## Rb2K3NaCl6 (space group C2/m)
r²SCAN+rVV10 results
first-neighbor distance r(Na–Cl): 2.94 angstrom
first-neighbor distance r(K–Cl): 3.05 angstrom
first-neighbor distance r(Rb–Cl): 3.20 angstrom

## Zr3Mo4 (space group I4/mmm)
r²SCAN results
NN Mo–Mo separation: 2.68 angstrom
first-neighbor distance r(Zr–Mo): 2.93 angstrom

## Ag2SbSiTe4 (space group Fmm2)
r²SCAN+rVV10 results
first-neighbor distance r(Si–Te): 2.53 angstrom
first-neighbor distance r(Ag–Te): 2.78 angstrom
first-neighbor distance r(Sb–Te): 2.97 angstrom

## Cr4AlB6 (space group Cmmm)
r²SCAN results
NN B–B separation: 1.70 angstrom
first-neighbor distance r(Cr–B): 2.14 angstrom
first-neighbor distance r(Al–B): 2.22 angstrom

## BaPtS6 (space group P-1)
r²SCAN+rVV10 results
NN S–S separation: 2.04 angstrom
first-neighbor distance r(Pt–S): 2.34 angstrom
first-neighbor distance r(Ba–S): 3.11 angstrom

## Ca2Cu3As4 (space group Ibam)
r²SCAN results
first-neighbor distance r(Cu–As): 2.42 angstrom
first-neighbor distance r(Ca–As): 3.08 angstrom

## Y2PdAg (space group P2_1/m)
r²SCAN results
first-neighbor distance r(Pd–Ag): 2.92 angstrom
first-neighbor distance r(Y–Pd): 2.96 angstrom

## CsMnCr2O8 (space group P-1)
r²SCAN+U results
first-neighbor distance r(Cr–O): 1.60 angstrom
first-neighbor distance r(Mn–O): 1.90 angstrom
first-neighbor distance r(Cs–O): 3.14 angstrom